First-principles data

r²SCAN gives Al$_{8}$ZnPt$_{4}$Ni$_{6}$Ti (P4mm) a bulk modulus K of 183 GPa. r2SCAN+rVV10 predicts that a Sc$_{2}$BeTe$_{4}$(001) slab (Pnma) has a surface energy γ of 0.56 J/m2. r²SCAN predicts that BaCH$_{4}$ (Pnma) has an E$_{f}$ of -0.32 eV/atom. HSE06 predicts that Ca$_{2}$SrBr$_{2}$F$_{4}$ (I4/mmm) has a calculated lowest direct bandgap of 6.04 eV. r²SCAN predicts that YTa4C5 (I4/m) has a bulk modulus K of 288 GPa. HSE06 predicts that AlNbI8 (Cmcm) has a calculated lowest direct bandgap of 1.55 eV and a calculated electronic band gap E$_{g}$ with SOC included of 1.40 eV. r²SCAN gives CoNi3Pd2 (C2/m) a ρ of 10.10 g/cc, an energy relative to the most stable decomposition products of 78 meV per atom, an E$_{coh}$ per atom of 4.40 eV/atom and a density of states at the Fermi level of 0.90 per eV per atom. HSE06 gives Ag$_{2}$S (P2$_{1}$2$_{1}$2$_{1}$) a calculated lowest direct bandgap of 1.14 eV, a calculated electronic band gap E$_{g}$ with SOC included of 0.73 eV, a ρ of 7.05 g/cc and an energy relative to the most stable decomposition products of 40 meV per atom. In the lab, Ag2S (P21/c) shows a band gap of 1.1 eV and a band gap of 1.03 eV. In the lab, Ag2S (acanthite, P21/c) shows a density of 7.24 g/cm³ (X-ray density).